DFT (r2SCAN) run on Bi₄TlK₅Se₂S₈ (R-3m, rhombohedral) finished: optical dielectric constant calculated with r2SCAN = 7.08
DFT (r2SCAN) run on TaAlCa₄O₈ (P2₁/c, monoclinic) finished: magnetic moment per atom = 0.00 Bohr magnetons per atom
DFT (r2SCAN) run on TlNaRbCsF₆ (F-43m, cubic) finished: magnetic moment per atom = 0.00 Bohr magnetons per atom
DFT (r2SCAN) run on Cs2Cu2SnO4 (C2/c) finished: volume = 23.6 A^3/atom